With GGA-PBE, we obtain for CsKPtCl3Br3 (space group R3m) (cell parameters taken from CsRbPtCl3Br3) an average distance from each atom to its closest neighbor of 2.684 Å and an average K-site bond length (12 nearest neighbors) of 3.800 Å.